Calculated properties

NbSiP [P4/nmm]
functional: PET-OMAD-S (machine-learned potential)
volume per atom: 14.9 A^3/atom

HfTaW2Mo4 [P4/mmm]
functional: HSE06 hybrid DFT
mean density of states in a window of roughly ±0.2 eV centred on EF: 0.487 states/eV per atom